DFT results

According to rMS-RPBEl, L12 Pd3Ti (Pm-3m, #221) (-1.2% uniaxial strain along [111]) has a density of states within about 0.2 eV of the Fermi level of 0.408 states/eV per atom, a mean Fermi velocity of 2.469 10⁵ m/s, an energy relative to the unstrained cell of 2.090 meV/atom and a uniaxial stress, positive in tension of -3.761 GPa.
According to rSCAN, Si7C (Pm, #6) has a density of states within about 0.2 eV of the Fermi level of 0.051 states/eV per atom.